Crystal & Space group & System & Functional & Result \\
\hline
tetragonal NbCoAl$_5$ & P4/mmm & neutral Co vacancy defect, 28 atoms/cell & r2SCAN+rVV10 & electronic DOS in a window of about ±0.4 eV centered on the Fermi energy 0.469 states/eV per atom \\
tetragonal AgAu$_2$InSb$_2$ & P$\bar{4}$m2 & - & HSE & electronic DOS in a window of about ±0.4 eV centered on the Fermi energy 0.303 states/eV per atom \\
MoPt4 & C2/m & - & OFR2 & electronic DOS in a window of about ±0.4 eV centered on the Fermi energy 0.911 states/eV per atom \\
Ti4TaN4 & I4/m & Hf substituting for Ti, 1 in 16 & SCAN+rVV10 & electronic DOS in a window of about ±0.4 eV centered on the Fermi energy 0.382 states/eV per atom \\
trigonal TaMo$_3$S$_7$Se & P3m1 & - & optB86b-vdW & electronic DOS in a window of about ±0.4 eV centered on the Fermi energy 0.197 states/eV per atom \\
Sr2YAg2 & P4/mbm & Cd substituting for Ag, 1 in 12 & GGA-PBEsol & electronic DOS in a window of about ±0.4 eV centered on the Fermi energy 0.910 states/eV per atom \\
La3GeN & C2/m & neutral La vacancy (14-fold site), 30-atom cell & GGA-PBEsol & electronic DOS in a window of about ±0.4 eV centered on the Fermi energy 0.653 states/eV per atom \\
orthorhombic Sc$_5$SbBi$_4$ & Immm & neutral interstitial Cu, 30 atoms/cell & r2SCAN+SOC & electronic DOS in a window of about ±0.4 eV centered on the Fermi energy 0.244 states/eV per atom \\
Fe5AgGe2 & P-4m2 & middle pair & MGGAC & electronic DOS in a window of about ±0.4 eV centered on the Fermi energy 0.499 states/eV per atom; spin polarisation in the vicinity of the Fermi level -37.75 %; total spin moment per cell 26.92 μ_B; maximum local spin moment 2.874 μ_B \\
tetragonal Sc$_2$VNi$_9$ & P4/mmm & W substitutional on vanadium, 1-in-4 replacement & HSE & electronic DOS in a window of about ±0.4 eV centered on the Fermi energy 0.252 states/eV per atom \\
hexagonal zirconium monophosphide & P6$_3$/mmc & Sc substitutional on Zr, doped with 25% scandium & MGGAC & electronic DOS in a window of about ±0.4 eV centered on the Fermi energy 0.334 states/eV per atom \\
Hf2Zr2Co2In5 & P2/m & neutral In-on-Hf antisite, 33-atom cell & HSE & electronic DOS in a window of about ±0.4 eV centered on the Fermi energy 0.360 states/eV per atom \\